crystal, space group, case, method, formation energy [eV/atom], observed
MgZn3O4, Pmc21, Pmc21 order with 42% unlike pairs, SevenNet-0 (machine-learned potential), -1.77, -
zincblende MgTe, -, -, DFT (PBEsol), -0.82, "MgTe (wurtzite (B4), P63mc): formation enthalpy = -208 kJ/mol (298 K)"